ScPdAg in Cmcm, +1.5% shear strain between [010] and [100] by r²SCAN+SOC → computed E_g 0.00 eV
ReB3 in R-3m by HISS+SOC → D(E) averaged from about 0.2 eV below to about 0.2 eV above E_F 0.216 states/eV per atom
Mg2Sc6FeCo3 in I4mm, tetragonal by DFT (PBEsol) → ΔH_f -0.24 eV atom⁻¹
AlSiCN in P3m1, trigonal, -1.5% biaxial strain in the (11-20) plane by PET-OMAD-S+D3(BJ) (machine-learned potential) → energy difference ΔE with respect to the unstrained lattice 6.644 meV/atom, mean in-plane normal stress in the tension-positive convention -7.025 GPa
Ba2FeTaO6 in Fm-3m, cubic by optB88-vdW (remark: not the ground state) → maximum spin magnetic moment on a single atom 3.971 μ_B
MnZrF6 in R-3 by DFT (LDA) (remark: doubtful) → direction-averaged hole mass m_h (harmonic mean) 1.848 m₀
La4Pd3PtBi4 in P-43m, cubic by hybrid DFT (HSE06) → computed E_g (direct) 0.280 eV, G_H 37.66 GPa, VRH-averaged elastic modulus E 97.35 GPa, single-crystal elastic constant C11 138.7 GPa, single-crystal elastic constant C12 47.85 GPa, single-crystal elastic constant C44 33.23 GPa
h-BN in P63/mmc, +2.4% uniaxial strain along [1-100] by r²SCAN+rVV10 → a 2.545 angstrom, ρ 2.310 g/cm^3, average nearest-neighbor distance 1.452 angstrom, shortest B–neighbor distance in the first coordination shell 1.452 angstrom, longest B bond length in the first coordination shell 1.472 angstrom, mean transverse strain ε_trans -0.279 %; vs measured: unstrained BN (h-BN, P63/mmc): a = 2.504, c = 6.66 Å (298 K, X-ray structural analysis); unstrained BN (hexagonal, P63/mmc): density 2.27 g/cm³ (theoretical density)
MgIrZn in Imma, orthorhombic by PET-OMat-S (machine-learned potential) → G_H 59.35 GPa, VRH-averaged elastic modulus E 153.9 GPa, Poisson's ratio (Voigt–Reuss–Hill average) 0.296, isotropic aggregate V_P 4.607 km/s, transverse sound velocity v_t of the polycrystalline aggregate 2.478 km/s, Debye characteristic temperature from elastic data 325.9 K
MoP in P-6m2, +3% shear strain between [0001] and [11-20] by DFT (r2SCAN) → D(E) averaged from about 0.2 eV below to about 0.2 eV above E_F 0.375 states/eV per atom, average v_F 6.353 10⁵ m/s, Drude plasma energy ħω_p averaged over directions 5.486 eV, ρ × λ (directional average) 11.53 10⁻¹⁶ Ω m², energy difference ΔE with respect to the unstrained lattice 6.975 meV/atom, τ 5.194 GPa
LaLuO3 in P3m1, trigonal, at 3 GPa by PET-OMat-S (machine-learned potential) → lowest ω_opt(Γ) (< 0 if imaginary) 97.47 cm^-1, directionally averaged lattice thermal conductivity κ_L at 300 K 4.737 W/m·K, κ_L (⊥ c, 300 K) 4.517 W/m·K, κ_L,c(300 K) 5.177 W/m·K, average κ_L at 300 K (isotopically pure) 4.738 W/m·K
InAlO3 in R3m, rhombohedral, at 6 GPa by DFT (r2SCAN) → cell volume per atom 10.6 Å3/atom
GaSb2BAs4 in P3m1 by rev-vdW-DF2 → ΔH_f 0.24 eV atom⁻¹
ordered In0.4Al0.6As0.8Sb0.2 in Cm, monoclinic by DFT (PBEsol) → lowest ω_opt(Γ) (< 0 if imaginary) 48.12 cm^-1
CsRb2BiF6 in R3, rhombohedral, +0.5% biaxial strain in the (0001) plane by DFT (PBEsol) → lowest ω_opt(Γ) (< 0 if imaginary) 59.73 cm^-1, mean high-frequency relative permittivity 2.271, isotropically averaged refractive index n(λ → ∞) 1.507, birefringence (n_e − n_o) -0.017
LaCu2Zn2 in I4/mmm, tetragonal, +3% biaxial strain in the (110) plane, other dimensions held by DFT (r2SCAN) → lowest ω_opt(Γ) (< 0 if imaginary) 83.59 cm^-1